First-principles data

orthorhombic KAlO2, Zn(Al) | the study of a defect (r²SCAN, along one configuration coordinate) | full width at half-maximum (FWHM) of the defect-related PL band at 300 K: 0.67 eV | Huang–Rhys parameter S of the defect center: 11.9
LaP7 in P2_1/c, No. 14, Ga(P) | the study of a defect (r²SCAN, along one configuration coordinate) | full width at half-maximum (FWHM) of the defect-related PL band at 300 K: 0.33 eV | Huang–Rhys parameter S of the defect center: 21.3